## CuAs2O6 (C2/m)
DFT-r2SCAN results
net magnetization: 0.00 μ_B/atom

## rhombohedral Fe2O3 (R3m, no. 160)
r2SCAN+U results
enthalpy of formation: -1.59 eV per atom
lab value: Fe2O3 (α, R-3c): formation enthalpy = -824.2 kJ/mol, or -1.708 eV/atom (298 K)

## monoclinic La2MnAlO6 (P2_1/c, no. 14)
r2SCAN+U results
density: 6.56 g/cm³
E_compound − E_competing phases: 19 meV per atom

## Th2Pd2Sn (C2/c)
DFT-r2SCAN results
density: 11.20 g/cm³
E_compound − E_competing phases: 124 meV per atom
cohesion energy: 5.44 eV per atom
electronic density of states at the Fermi level N(E_F): 1.00 per eV per atom

## CuNi2O2(BO3) (P2/m)
DFT-r2SCAN results
enthalpy of formation: -1.46 eV per atom

## tetragonal Th3Ru4Os2P6 (I4/mmm, no. 139)
DFT-r2SCAN results
shear modulus: 65 GPa
modulus of elasticity in tension: 171 GPa

## rhombohedral BeGe(BO3)2 (R-3, no. 148)
DFT-r2SCAN results
enthalpy of formation: -2.26 eV per atom

## cubic ScOs (Pm-3m, no. 221)
DFT-r2SCAN results
shear modulus: 58 GPa
modulus of elasticity in tension: 158 GPa